We ran TM on TiW$_{2}$NbC$_{2}$ [Pm] (in the unit cell of TiTa$_{2}$NbC$_{2}$) and found that its DOS within ~0.2 eV of E$_{F}$ is 0.382 states/eV per atom.

When Ba$_{2}$CuAl$_{2}$ [R$\bar{3}$m] is calculated with DFT (PBEsol), the DOS within ~0.2 eV of E$_{F}$ is 0.884 states/eV per atom, the c$_{11}$ is 71.96 GPa, the c$_{12}$ is 19.76 GPa, the c$_{13}$ is 2.22 GPa, the c$_{33}$ is 29.96 GPa and the c$_{44}$ is -6.53 GPa.

When SnS$_{2}$ [I4/mmm] is calculated with HSE06 hybrid DFT, the DOS within ~0.2 eV of E$_{F}$ is 0.461 states/eV per atom.

When GeSi5C2 [P3m1] is calculated with TM, the DOS within ~0.2 eV of E$_{F}$ is 0.279 states/eV per atom.